DFT results

Crystal & Space group & Functional & Bulk modulus [GPa] \\
\hline
NbO-type rhenium mononitride & - & r²SCAN & 397 \\
Co$_2$Ni$_6$Cu$_2$H$_5$ & P-3m1 & r²SCAN & 199 \\
Na$_6$Cd$_2$O$_2$(O$_2$)$_3$ & R3m & r²SCAN+rVV10 & 67 \\
MoRu$_3$P$_2$ & Pmc2$_1$ & r²SCAN & 272 \\